{"compound": "reaction Rh(CH2CHCHCH2)(Cp)* + O* → Rh(CH2CHCHCH2)* + cyclo[CH(O)CHCHCHCH]* on Rh(211)", "method": "rev-vdW-DF2", "remark": "this method missed its lab check; the path may rise further; a much lower path may exist; only an estimate, as no saddle converged", "activation energy relative to the separately adsorbed reactants [eV]": 2.82}